| formula | space group | case | method | result | measured |
|---|---|---|---|---|---|
| Ni3B12S8 | R-3m | - | r²SCAN | density 3.29 g/cm³; energy above competing phases 78 meV/atom; cohesive energy 5.20 eV/atom | - |
| MgRhIn2 | Fm-3m | - | BEEF-vdW | density 7.67 g/cm³; states at Fermi level 0.32 per eV per atom | - |
| YbRhIn2 | Cmcm | - | r²SCAN | density 9.67 g/cm³; energy above competing phases -31 meV/atom; cohesive energy 3.74 eV/atom; states at Fermi level 0.74 per eV per atom | - |
| TiPtAl | P63/mmc | - | r²SCAN | density 9.75 g/cm³; energy above competing phases 9 meV/atom; cohesive energy 5.64 eV/atom; states at Fermi level 0.48 per eV per atom | - |
| Ta2Se | P4/nmm | - | GGA-PBE | density 12.00 g/cm³; energy above competing phases 3 meV/atom; cohesive energy 6.75 eV/atom; states at Fermi level 0.77 per eV per atom | - |
| SmPdAg2 | P4/mmm | - | r²SCAN | density 9.75 g/cm³; energy above competing phases 166 meV/atom; states at Fermi level 0.46 per eV per atom | - |
| Cs3YAs2 | Ibam | - | r²SCAN+rVV10 | density 4.18 g/cm³; energy above competing phases 21 meV/atom; cohesive energy 3.03 eV/atom | - |
| LaGdBr6 | R3 | - | r²SCAN+rVV10 | density 4.32 g/cm³; energy above competing phases 76 meV/atom; cohesive energy 4.31 eV/atom | - |
| Sr2N | R-3m | no spin | r²SCAN | density 3.52 g/cm³; cohesive energy 3.47 eV/atom; states at Fermi level 0.291 per eV per atom | Sr2N (R-3m): density = 3.547 g/cm³ (X-ray) |
| ellisite (Tl3AsS3) | - | - | r²SCAN | density 6.72 g/cm³; energy above competing phases 6 meV/atom; cohesive energy 2.97 eV/atom | density = 7.1 g/cm³ (ellisite, synthetic) |
| ThCu2Sn | P6_3/mmc | - | r²SCAN | density 9.94 g/cm³; energy above competing phases -12 meV/atom; cohesive energy 4.65 eV/atom; states at Fermi level 0.13 per eV per atom | - |
| BaMo2As2 | Cmcm | - | r²SCAN | density 7.42 g/cm³; cohesive energy 4.24 eV/atom; states at Fermi level 0.451 per eV per atom | - |